| compound | symmetry | theory | result |
|---|---|---|---|
| LuGaAl2S6 | R3m | MACE-MPA-0+D3(BJ) (machine-learned potential) | Hill-averaged shear modulus GH 29.67 GPa; modulus of elasticity (Hill average) 76.68 GPa; elastic modulus C11 116.7 GPa; elastic modulus C12 48.84 GPa; elastic modulus C13 34.34 GPa; elastic modulus C33 92.50 GPa |
| Y2Hf2RuIr3 | I4mm | MACE-MPA-0 (machine-learned potential) | Hill-averaged shear modulus GH 49.92 GPa; modulus of elasticity (Hill average) 135.4 GPa; highest Γ-point phonon frequency of the simulation cell 183.1 cm⁻¹; alloy formation enthalpy from the P4/mmm parent compounds YHfIr2 and YHfRu2 -17.34 meV atom⁻¹; Voigt-Reuss-Hill Poisson ratio ν_VRH 0.357; isotropic aggregate VP 4.091 km/s |
| Ag2Au2SnPbO4 | C2 | MACE-MPA-0 (machine-learned potential) | Hill-averaged shear modulus GH 11.88 GPa; modulus of elasticity (Hill average) 32.14 GPa; highest Γ-point phonon frequency of the simulation cell 458.0 cm⁻¹; alloy formation enthalpy from the C2/c parent compounds AgAuPbO2 and AgAuSnO2 -2.468 meV atom⁻¹; Voigt-Reuss-Hill Poisson ratio ν_VRH 0.353; isotropic aggregate VP 2.387 km/s |
| NiPd2Cu3P6 | R-3 | PET-OMat-S (machine-learned potential) | Hill-averaged shear modulus GH 26.41 GPa; modulus of elasticity (Hill average) 73.86 GPa; highest Γ-point phonon frequency of the simulation cell 320.4 cm⁻¹; alloy formation enthalpy from the P-3m1 parent compounds NiCuP2 and PdCuP2 16.76 meV atom⁻¹; Voigt-Reuss-Hill Poisson ratio ν_VRH 0.399; isotropic aggregate VP 5.055 km/s |